1. AgCuScF6 (space group C2/c, no. 15): r2SCAN+U Bader volume averaged over Ag sites 20.5 Å3, Bader volume averaged over Cu sites 9.2 Å3, Bader volume averaged over Sc sites 8.3 Å3, Bader volume averaged over F sites 15.1 Å3
2. Rb2Sb4S7 (space group P2_1/c, no. 14): r2SCAN+rVV10 Pugh's ratio B/G 1.70, longitudinal wave speed c_L 3.12 km s⁻¹, speed of sound (transverse waves) 1.79 km s⁻¹, Debye sound velocity v_D 1.99 km s⁻¹, Debye temperature T_D 195 K, minimum lattice thermal conductivity 0.40 W/(m K)
3. Y3AgAu (space group Cmcm): r²SCAN number of electrons per f.u. not assigned to any atom 0.20
4. Sc3Pt4Al7 (space group C2/m, no. 12): r²SCAN (remark: metallic, and in good metals electrons carry most of the heat) Pugh's ratio B/G 2.76, longitudinal wave speed c_L 5.01 km s⁻¹, speed of sound (transverse waves) 2.48 km s⁻¹, Debye sound velocity v_D 2.78 km s⁻¹, Debye temperature T_D 322 K, minimum lattice thermal conductivity 0.84 W/(m K)